DFT results

r2SCAN+rVV10 predicts that the reaction PhPO3H2 → C6H6O3P* + H* (by O-H scission, with the H going to the surface's N; PhPO3H2 = phenylphosphonic acid) on bare TiN(100) slab (1.16 nm² cell) (remark: not checked against measurements) has a reaction energy (from the separated reactants to the adsorbed products) of -3.08 eV.
r2SCAN+rVV10 gives the reaction Si-CH3 + H2O → Si-OH + CH4 of one molecule with one Si-CH3 bond in OSG (SiCOH) with one methyl group per three Si atoms (modeled as Si30C10O55H30) (at one 1.83 Å bond picked for a low transition state, with the attacked Si bonded to 3 O and 1 C, and the leaving C to 3 H and 1 Si at angles of 109°, 111° and 113° to the bond) (remark: this method missed its lab check on reaction energies; the glass is a bond-switching model) a reaction energy (from the free gas and the empty glass, with the by-product removed to the gas, negative if favourable) of -1.25 eV.
RPBE//rev-vdW-DF2 predicts that the reaction MoCp2Cl2* + O* → Mo(cyclo[CCHCHCHCH])CpCl2* + OH* on Mo(110) (remark: this method puts whole depositions too far uphill) has a reaction energy (each species adsorbed separately) of -2.01 eV.
rev-vdW-DF2//r2SCAN+rVV10 gives the reaction Al (adatom) + Ge (top layer) → Al (top layer) + Ge (adatom) (an adatom's exchange into the top layer) on clean Si(001)-(2×1) with its surface layer replaced by Ge (2.36 nm² cell) (remark: not checked against measurements) a reaction energy of 0.14 eV.